Computed values

ZnCdSeTe (I212121) / optB88-vdW / calculated widest gap near the Fermi level: 0.624 eV / calculated gap between filled and empty levels: 0.624 eV
Ti5Ru4Rh intermetallic (P4/mmm), (101) facet, 12.0 Å slab / BEEF-vdW / density of states within about 0.2 eV of the Fermi level: 0.727 states/eV per atom
SrIr4In6 intermetallic (I-42m), (001) facet, 10.0 Å slab / DFT (PBEsol) / work function: 4.22 eV
TiGeN2O (Cc) / MACE-MPA-0+D3(BJ) (machine-learned potential) / lowest optical phonon at the zone centre (negative if imaginary): 118.6 cm⁻¹